HfW3 (space group P4/mmm), on the lattice of HfNb3 by r2SCAN+SOC -> electronic density of states near the Fermi level (within about 0.2 eV) 1.001 states/eV per atom, average Fermi velocity 4.436 10⁵ m/s
NiAs-type TiAs, +1.5% shear strain between [11-20] and [1-100] by PBEsol -> electronic density of states near the Fermi level (within about 0.2 eV) 0.792 states/eV per atom, average Fermi velocity 3.017 10⁵ m/s, polarization-averaged intraband plasma energy 3.420 eV, orientation-averaged ρλ product 13.25 10⁻¹⁶ Ω m², strain energy 0.638 meV per atom, shearing stress (τ) 0.807 GPa
IrCu (space group R3̄m) by MS2 -> electronic density of states near the Fermi level (within about 0.2 eV) 1.110 states/eV per atom, average Fermi velocity 3.929 10⁵ m/s
In₂GaTe₃ (space group P3̄m1), -2% biaxial strain in the (0001) plane by vdW-DF2 -> electronic density of states near the Fermi level (within about 0.2 eV) 0.459 states/eV per atom, direction-averaged in-plane stress σ_ip (positive for tension) -1.085 GPa
Mo₂P₃ (space group P6̄m2) by rev-vdW-DF2 -> electronic density of states near the Fermi level (within about 0.2 eV) 0.235 states/eV per atom
Ag₇Cu (space group Fm3̄m) by r2SCAN -> electronic density of states near the Fermi level (within about 0.2 eV) 0.277 states/eV per atom
Ca₂Pd₂In (space group Immm), on the lattice of Ca2Pd2Ag by SCAN+rVV10 -> electronic density of states near the Fermi level (within about 0.2 eV) 0.522 states/eV per atom
MoGeC2 (space group P3m1) by PBEsol -> electronic density of states near the Fermi level (within about 0.2 eV) 0.419 states/eV per atom, Voigt–Reuss–Hill shear modulus 82.38 GPa, Young's modulus E in the Hill approximation 218.1 GPa, elastic stiffness coefficient c11 315.5 GPa, elastic stiffness coefficient c12 122.1 GPa, elastic stiffness coefficient c13 147.9 GPa